Simulation summary

Sc$_6$SnGe$_2$Se$_3$ (#12), tin-119 Mössbauer spectra
functional: r²SCAN
Sn IS vs. CaSnO$_3$ or SnO$_2$: 2.00 mm/s
tin quadrupole splitting Δ: -0.75 mm/s
principal component of the electric field gradient at the tin site: 8.45 ×10²¹ V/m²
Sn quadrupolar asymmetry parameter η$_Q$: 0.66

LiAsSe$_2$ (#1)
functional: r²SCAN
average electron effective mass: 0.31 m₀

C$_{17}$H$_{17}$ClN$_2$O$_3$ (#2)
functional: HSE06
computed E$_g$ (direct): 3.48 eV
computed energy gap including spin-orbit interaction: 3.48 eV

RuCuZn2 (Fm-3m)
functional: r²SCAN
computed bandgap energy: 0.00 eV

WCrMn (#74)
functional: r²SCAN
ρ × λ (worst axis): 15.5 ×10⁻¹⁶ Ω m²

praseodymium metaphosphate (#20)
functional: r²SCAN shifted to the HSE06 gap
long-wavelength index of refraction: 1.61
optical permittivity ε$_{opt}$: 2.60
n(589 nm): 1.62
static electronic birefringence: 0.030
optical birefringence at 589 nm: 0.031
Abbe number: 74

Ga-1212 (Cu$_{2}$GaO$_{7}$PrSr$_{2}$)
functional: r²SCAN
avg. spin mag. moment per Cu (own + induced): 0.64 μB

BaSnNb$_2$O$_8$ (#12)
functional: r²SCAN
44 component of the elastic stiffness tensor in Voigt notation: 36.1 GPa
55 component of the elastic stiffness tensor in Voigt notation: 25.2 GPa
66 component of the elastic stiffness tensor in Voigt notation: 22.3 GPa
15 component of the elastic stiffness tensor in Voigt notation: -20.9 GPa
25 component of the elastic stiffness tensor in Voigt notation: -8.9 GPa
35 component of the elastic stiffness tensor in Voigt notation: -9.4 GPa

CsCoRuF6 (P-1)
functional: HSE06
computed bandgap energy: 2.50 eV

Rh$_4$CuAl$_5$ (#123)
functional: r²SCAN
interband contribution to ε$_2$ at 3 eV: 10
interband contribution to ε$_2$ at 5 eV: 6.3

TiV3W2 (P-3m1)
functional: r²SCAN
bulk modulus K: 216 GPa

Sc2RhPt3Si4 (P-4m2)
functional: r²SCAN
Fermi-level density of states g(E$_F$) in the presence of SOC: 0.39 per eV per atom
cohesive energy including spin-orbit coupling: 5.79 eV/atom